Simulation summary

rev-vdW-DF2 predicts that Ir(C$_{2}$H$_{4}$)F$_{5}$ on Ir(111) has a shortest F–Ir bond length between adsorbate and surface of 2.09 Å, an Ir–C bond distance in the adsorbate of 2.12 Å, an intra-adsorbate C–C bond length of 1.41 Å and a longest Ir–F bond in the adsorbed species of 2.08 Å.